Calculated properties

CHCO(ads) → CH(ads) + CO(ads) on Co(0001)
functional: r2SCAN+rVV10//rev-vdW-DF2
remark: the same calculation in rev-vdW-DF2 missed its lab check
activation energy from the adsorbed reactant: 0.66 eV

free-standing TiO2(001) (α-PbO2-type parent phase, Pbcn, No. 60, thickness of 3 cation layers), indexed on a 4.5 × 5.5 × 4.9 Å cell, bare
functional: r2SCAN on r2SCAN+rVV10 geometries
remark: not checked against measurements
surface energy γ (mean of both faces): 1.44 J/m2
absolute difference in E_vac between the top and bottom surfaces: 0.00 eV

amorphous oxide with a metal composition of In:Ga:Zn = 3:1:2, In atom (bonded to 6 O; 3.98 Å from the defect) at interstitial H (charge -1; as a hydroxyl; nearest metals Ga at 2.4 Å, In at 2.6 Å, Zn at 2.7 Å, In at 2.7 Å and In at 2.9 Å)
functional: HSE06 on r2SCAN geometries
remark: such values missed their lab check, which had only other elements; a learned potential made the glass; metals trap two of the electrons, and in HSE06 such forms are almost never as stable as charge +1; includes a lasting rearrangement of the glass
¹¹⁵In nuclear quadrupole coupling constant (C_Q): -148 MHz

dissociative ionization of gas-phase IrOF3 by electron impact to give IrF3⁺ + O + 2e⁻
functional: CCSD(T)//ωB97X-D3(BJ)
remark: not checked against measurements; some of this molecule's thresholds have a large triples correction; includes a large, rough spin-orbit shift; a ground state's spin is unsure
0 K thermochemical threshold energy: 14.95 eV

amorphous oxide with a metal composition of In:Ga:Zn = 2:1:2, 12 O atoms (those within 4 Å of the defect) at an O vacancy (charge 0; the missing O was bonded to 1 In, 1 Ga and 2 Zn; nearest metals Zn at 1.6 Å, Ga at 1.8 Å, Zn at 1.8 Å, In at 2.9 Å and Zn at 3.4 Å)
functional: DFT-r2SCAN
remark: not checked against measurements; a learned potential made the glass
mean initial-state O 1s core-level shift (CLS) in binding energy vs. the same atoms without the defect: -0.08 eV

a 6-atom Cu cluster on Ru(0001), with a full layer of H in fcc hollows, unreacted with the surface
functional: r2SCAN+rVV10
remark: this method missed its lab check
energy of the heaped or upright form less the flat-lying form: 0.05 eV

the reaction H2* → 2 H* on Al/Ir-terminated IrAl(110)
functional: rev-vdW-DF2
remark: this method missed its lab check; it probably has a faster way to split; the saddle is mainly another motion than the bond's breaking
activation energy from the adsorbed reactant: 0.11 eV
energy of the activated complex relative to the reactant in the gas phase: 0.06 eV

adsorbate-free Si(100) with buckled Si-Si dimers in a p(2×2) arrangement, surface Si atom (bonded to 3 Si, and to I of the adsorbate; 0.4 Å below the adsorbate-free surface's top heavy atom; one of 2 alike) beside reacted SiH2I2 (split into H2ISi (on Si) and I (on Si)), coverage 0.85 per nm²
functional: r2SCAN ΔSCF on r2SCAN+rVV10 geometries
remark: its lab check passed, but had no case like this; other products may be lower
Si 2p3/2 binding energy (referenced to the vacuum level of the adsorbate-free surface, calibrated to one measured line): 104.94 eV
Si 2p3/2 core-level shift with respect to the substrate line: 0.70 eV
Si 2p3/2 CLS in the initial-state approximation, relative to the substrate peak: 0.61 eV
core-hole screening contribution to the Si 2p3/2 BE shift relative to the substrate signal: 0.09 eV

gas-phase reaction Ru(MeCp)2 → Ru(cyclo[C(CH2)CHCHCHCH])(MeCp) + H
functional: RPBE//PBE0-D3(BJ)
remark: not checked against measurements
enthalpy change for the reaction at 298 K: 350.7 kJ mol⁻¹

individual copper adatom on a two-monolayer pseudomorphic palladium film on W(110)
functional: transition-state theory on r2SCAN+rVV10
remark: not checked against measurements; probably depends on the cell's size; the added element's arrangement is assumed; the prefactor is assumed, and may be tenfold off
site-exchange rate per path with a top-layer atom, 25 °C: 0.43 s⁻¹
site-exchange rate per path with a top-layer atom, 100 °C: 170 s⁻¹
site-exchange rate per path with a top-layer atom, 250 °C: 160000 s⁻¹
site-exchange rate per path with a top-layer atom, 400 °C: 6.8e+06 s⁻¹

amorphous SiO2 with a methylated surface, used as a model of SiOCH, having 2.8 Si-CH3 and 1.4 OH per square nanometer, reaction ethanedithiol → C2H5S2* + H* (by S-H scission, opening one of the surface's Si-O bonds; ethanedithiol = 1,2-ethanedithiol), 1.45 nm² cell
functional: ωB97M-V//r2SCAN+rVV10 with a CCSD(T) cluster correction
remark: not checked against measurements; one patch of a glass that a learned potential made; the slab may have a lower form
ΔE, separated reactants → adsorbed products: -0.36 eV

amorphous WO3 with 4.1 OH per nm² (a model of tungsten's native oxide), reaction OH* + Hacac → acac* + H2O (Hacac = acetylacetone (enol)), 1.46 nm² cell, gas at 10 Pa
functional: transition-state theory on rev-vdW-DF2//r2SCAN+rVV10
remark: this method missed its lab check on sticking probabilities; one patch of a glass that a learned potential made; other bonds change too; with estimated vibrations
base-10 logarithm of the per-site net rate in s⁻¹ at 150 °C, assuming no competing reactions: -7.2
base-10 logarithm of the per-site net rate in s⁻¹ at 250 °C, assuming no competing reactions: -6.2
base-10 logarithm of the per-site net rate in s⁻¹ at 350 °C, assuming no competing reactions: -5.4
base-10 logarithm of the per-site net rate in s⁻¹ at 450 °C, assuming no competing reactions: -4.8

fully OH-covered 4H-SiC(0001) with one OH on each top Si site, reaction O-H* + MoO2Cl2 → O-MoOCl2(OH)*, 0.98 nm² cell
functional: r2SCAN+rVV10
remark: this method missed its lab check on barriers; a higher saddle may lie on the way; a lower path may exist; an unconfirmed saddle; on the hexagonally stacked one of this polytype's two terraces
surface reaction barrier starting from the adsorbed state: 1.54 eV
E_TS relative to the separated reactants: 1.10 eV

single Cu adatom on uncoated MgO(100), unreacted with the surface
functional: DFT-PBEsol
remark: the same calculation in r2SCAN+rVV10 missed its lab check
adatom adsorption energy vs. free atom, sign chosen so that positive means bound: 1.23 eV

hydroxylated (0001) surface of wurtzite ZnO, bearing 5.6 bridging OH per nm², after uptake of 3.7 HF per nm², reaction HF(g) → HF(surface, split or whole), 1.08 nm² cell
functional: rev-vdW-DF2//r2SCAN+rVV10
remark: not checked against measurements; a rebuilt layer, which a real surface needn't reach; the polar slab has an unscreened field
mean energy change of the reaction on going from zero to this coverage: -1.55 eV
average reaction energy from 1.9 per nm² to this coverage: -1.45 eV

SiBr2* on the Si-terminated hexagonal MoSi2(10-11) surface
functional: RPBE//rev-vdW-DF2
remark: the same calculation in rev-vdW-DF2 missed its lab check; some starts fell apart, so it may be short-lived
adsorbate binding energy (negative = attractive): -1.58 eV
formation energy (gas-phase references: HBr, SiH4, H2): -1.71 eV